Simulation summary

According to r²SCAN+D4, Cu4SI2 (C2, no. 5) has a formation energy per atom of -0.16 eV per atom.